AlAuSSe (Pm) / HSE06+D3(BJ) / electron band mass: 0.32 mₑ
ordered Hf0.5Zr0.5Ta0.5Nb2.5S6 (P1) / DFT-PBEsol (remark: doubtful: the gap is so narrow that the bands may be inverted) / direction-averaged hole mass mh (harmonic mean): 2.273 mₑ
HfZr2 (P6/mmm), (0001) in-plane biaxial strain of -0.5% / AM05 (remark: without LO-TO splitting) / ω_max(Γ): 171 cm⁻¹
Ga3NO3 (R-3m) / HISS / calculated band gap: 4.38 eV
Ti2Co (I4/mmm), at 2 GPa / DFT (LDA) / magnetization M: 0.00 Bohr magnetons per atom
ordered In0.5Ga0.5P0.25As0.75 (R3m), under 4 GPa / DFT (r2SCAN) (remark: without LO-TO splitting) / ω_max(Γ): 347 cm⁻¹
CaCu2GeTe4 (I-42m), -2.4% (100) biaxial strain, out-of-plane dimension fixed / DFT (r2SCAN) / calculated band gap: 0.73 eV
AlGa2N3 (I-4m2), under uniaxial strain of -0.8% in the [110] direction / PET-OMAD-S (machine-learned potential) / lattice thermal conductivity at 300 K, averaged over x, y and z: 103.5 W/m-K / lattice thermal conductivity perpendicular to the c axis at 300 K: 115.5 W/m-K / direction-averaged lattice contribution to the thermal conductivity at 300 K with every element isotopically pure: 112.2 W/m-K